Computed values

formula; symmetry; system; theory; volume [Å³ per atom]
full-Heusler Sr2AuBi; -; -; SOGGA; 30.0
TiSn2; Fddd; -; DFT-PBEsol; 20.4
Sn3Pb3Si2; P3m1; +0.5% biaxial strain in the (0001) plane; DFT-PBEsol; 33.0
InGa4As2P3; R3m; -; DFT-PBEsol; 22.2